Calculated properties

ScSbS3 (C2/m, monoclinic) by r2SCAN+rVV10 -> net spin moment 0.00 μ_B/atom
Mn2Au2O5 (P21/m) by r2SCAN+U -> net spin moment 0.00 μ_B/atom
CuHgO2 (P21/c, monoclinic) by r2SCAN meta-GGA -> crystallographic density D_x 9.42 g cm⁻³, E_compound − E_competing phases 47 meV atom⁻¹, energy of cohesion 3.05 eV atom⁻¹
LiCuV2O6 (P-1, triclinic) by r2SCAN+U -> V/N 11.3 Å³/atom
CuZnCoFeS4 (P2, monoclinic) by r2SCAN+rVV10 -> V/N 18.2 Å³/atom
half-Heusler LiMgP (F-43m) by r2SCAN meta-GGA -> r2SCAN high-frequency relative permittivity 6.18
ordered CoGe0.5Si0.5 (101) (P21, monoclinic), non-spin-polarized by r2SCAN meta-GGA -> vacuum work function 4.94 eV
Ag4WO5 (I-4) by HSE06 hybrid DFT -> calculated energy gap 2.31 eV